First-principles data

Cr2Ru (Fd-3m), neutral Cr vacancy, 24-atom cell, Ru-rich | PET-OMAD-S (machine-learned potential) | E_form 1.49 eV
MnPt3Ni8 (P2/m), Vac_Ni^× defect (site 5 of 5), 24 atoms per supercell, pure elements as reference | r2SCAN meta-GGA | E_form 1.49 eV
RuIr3 (Pm-3m), Vac_Ru^× defect, 32-atom simulation cell, Ru-rich chemical potentials | PET-OMat-S (machine-learned potential) | E_form 1.46 eV
Cs2Hg3I8 (Cm), neutral Cs vacancy, 26-atom cell, from the pure elements | GGA-PBEsol | E_form 4.26 eV